Formula; Symmetry; Method; Result
H13Mg4NaOs2; P63/mmc; DFT (r2SCAN); "average Bader volume of Na 9.3 Å³; average Bader volume of Mg 5.8 Å³; average Bader volume of Os 20.2 Å³; average Bader volume of H 8.4 Å³"
BiF6LiRb; P-31c; DFT (r2SCAN); "average Bader volume of Rb 27.5 Å³; average Bader volume of Li 3.0 Å³; average Bader volume of Bi 15.0 Å³; average Bader volume of F 17.4 Å³"
Ba2CuO6Pt; P-3m1; r²SCAN+U; "average Bader volume of Ba 23.3 Å³; average Bader volume of Cu 7.6 Å³; average Bader volume of Pt 11.5 Å³; average Bader volume of O 13.0 Å³"
O5PuRb4; I4/m; r²SCAN+U; "average Bader volume of Rb 27.1 Å³; average Bader volume of Pu 13.7 Å³; average Bader volume of O 17.3 Å³"
As4Ba3Ni6O24V2; P1; r²SCAN+U; "average Bader volume of Ba 24.6 Å³; average Bader volume of Ni 8.4 Å³; average Bader volume of V 7.3 Å³; average Bader volume of As 7.7 Å³; average Bader volume of O 13.8 Å³"
As2NbNi9; P4/mmm; DFT (r2SCAN); "average Bader volume of Nb 11.9 Å³; average Bader volume of Ni 10.9 Å³; average Bader volume of As 14.5 Å³"
CaHfO6Y2; R3; DFT (r2SCAN); "average Bader volume of Ca 11.8 Å³; average Bader volume of Y 12.9 Å³; average Bader volume of Hf 10.3 Å³; average Bader volume of O 15.3 Å³"
Au13In2; P-1; DFT (r2SCAN); "average Bader volume of Au 19.3 Å³; average Bader volume of In 15.7 Å³"